Simulation summary

HSEsol run on CsPo(11-20) slab (P63/mmc, no. 194), film thickness 9.3 Å (remark: doubtful: it includes the strain energy of another functional's geometry) finished: surface formation energy = 0.21 J/m2
PBEsol run on scheelite-type YVO4 (I41/a), (101) surface, 4.6 Å film finished: surface formation energy = 0.72 J/m2